DFT results

[PBEsol] Y₄CuIn (010) surface [P2₁/m, monoclinic], d_slab = 13.9 Å: specific surface energy = 1.16 J/m2
[PBEsol] Ca2NF [Fd-3m], (001) surface, 9.9 Å film: specific surface energy = 0.66 J/m2
[r2SCAN+SOC] RhPt (101) surface [P4/nmm, tetragonal], d_slab = 10.2 Å (remark: doubtful: it includes the strain energy of another functional's geometry): specific surface energy = 2.24 J/m2
[HSE06] Cu₈In (100) surface [I4/mmm, tetragonal], d_slab = 15.5 Å (remark: doubtful: it includes the strain energy of another functional's geometry): specific surface energy = 1.40 J/m2